Simulation summary

Compound & Case & Method & Remark & Harmonic wavenumber [cm-1] \\
\hline
hydroxylated (101) face of α-cristobalite SiO2 with 4.9 OH nm⁻² present as single silanols & gain peak (mostly the symmetric C-H stretch of CH3 bonded to O) in the infrared difference spectrum (after less before, reacting groups only, field normal to the surface, 20 cm-1 line width) of the step O-Hf(OMe)3* + H2O → O-Hf(OH)(OMe)2* + MeOH (earlier: Hf(OMe)4 monomer binds at O-H and loses OMe as MeOH), cell area 1.6 nm² & r2SCAN+rVV10 & such values missed their lab check in r2SCAN+rVV10; the product may have lower forms & 2973 \\